Computed values

r²SCAN run on orthorhombic Ni₂Si finished: √⟨v_F²⟩ = 3.97 10⁵ m/s, ωp (E ∥ a) = 4.47 eV, unscreened plasma frequency along b = 4.50 eV, c-axis plasma frequency = 4.16 eV
r²SCAN run on Al₈FeTc₃ in P4/mmm finished: √⟨v_F²⟩ = 2.72 10⁵ m/s, ωp (E ∥ a) = 2.50 eV, unscreened plasma frequency along b = 2.50 eV, c-axis plasma frequency = 2.95 eV
r²SCAN run on ordered TaCo₂Ga₀.₇₅Al₀.₂₅ in I4/mmm finished: √⟨v_F²⟩ = 4.95 10⁵ m/s, ωp (E ∥ a) = 3.05 eV, unscreened plasma frequency along b = 3.05 eV, c-axis plasma frequency = 2.99 eV
r²SCAN run on Al₃FeTa₂ in R3̄m finished: √⟨v_F²⟩ = 3.89 10⁵ m/s, ωp (E ∥ a) = 3.59 eV, unscreened plasma frequency along b = 3.59 eV, c-axis plasma frequency = 3.22 eV
r²SCAN run on Os2Al3 in I4/mmm finished: √⟨v_F²⟩ = 5.99 10⁵ m/s, ωp (E ∥ a) = 5.15 eV, unscreened plasma frequency along b = 5.15 eV, c-axis plasma frequency = 2.54 eV
r²SCAN run on Ir₂Ru₆V in Cmcm finished: √⟨v_F²⟩ = 3.45 10⁵ m/s, ωp (E ∥ a) = 4.22 eV, unscreened plasma frequency along b = 4.07 eV, c-axis plasma frequency = 4.00 eV
r²SCAN run on OsRh₃W₂ in Pmn2₁ finished: √⟨v_F²⟩ = 4.10 10⁵ m/s
r²SCAN run on Al₆MoRe₂ in C222 finished: √⟨v_F²⟩ = 3.11 10⁵ m/s, ωp (E ∥ a) = 2.26 eV, unscreened plasma frequency along b = 2.34 eV, c-axis plasma frequency = 2.85 eV
r²SCAN run on YPtAl in Pnma finished: √⟨v_F²⟩ = 4.42 10⁵ m/s, ωp (E ∥ a) = 3.85 eV, unscreened plasma frequency along b = 3.87 eV, c-axis plasma frequency = 2.88 eV
r²SCAN run on Co2TiGe in Fm-3m finished: √⟨v_F²⟩ = 4.57 10⁵ m/s, ωp (E ∥ a) = 2.95 eV, unscreened plasma frequency along b = 2.95 eV, c-axis plasma frequency = 2.95 eV
r²SCAN run on Al₂MoRe₃ in P4mm finished: √⟨v_F²⟩ = 5.07 10⁵ m/s, ωp (E ∥ a) = 4.71 eV, unscreened plasma frequency along b = 4.71 eV, c-axis plasma frequency = 2.94 eV
r²SCAN run on AlB2-type Al₂Th finished: √⟨v_F²⟩ = 5.21 10⁵ m/s, ωp (E ∥ a) = 2.28 eV, unscreened plasma frequency along b = 2.28 eV, c-axis plasma frequency = 1.94 eV
r²SCAN run on Ir₂OsTa in Cmcm finished: √⟨v_F²⟩ = 4.27 10⁵ m/s, ωp (E ∥ a) = 4.17 eV, unscreened plasma frequency along b = 4.74 eV, c-axis plasma frequency = 4.74 eV
r²SCAN run on Co₂FeMn in P4/mmm finished: √⟨v_F²⟩ = 5.36 10⁵ m/s, ωp (E ∥ a) = 4.42 eV, unscreened plasma frequency along b = 4.42 eV, c-axis plasma frequency = 4.60 eV